First-principles data

At the MACE-MPA-0 (machine-learned potential) level, strontium titanium trioxide (SrTiO3) (space group Imma) ((001) in-plane biaxial strain of -0.8%) shows an energy relative to the unstrained cell of 1.687 meV/atom and a mean in-plane stress, positive in tension of -2.767 GPa. At the DFT-PBEsol level, a 2D sheet of W3S4Se2 (-3% uniaxial strain along the shortest lattice vector) shows an energy relative to the unstrained cell of 12.89 meV/atom and a uniaxial stress, positive in tension of -4.815 N/m. At the DFT-PBEsol level, GaAlNP (space group P3m1) ((10-10) in-plane biaxial strain of -2%) shows an energy relative to the unstrained cell of 8.299 meV/atom and a mean in-plane stress, positive in tension of -4.414 GPa. According to GFN1-xTB (tight binding), GaAl2P3 (space group I-4m2) ((100) in-plane biaxial strain of +2%) has an energy relative to the unstrained cell of 7.516 meV/atom and a mean in-plane stress, positive in tension of 2.718 GPa.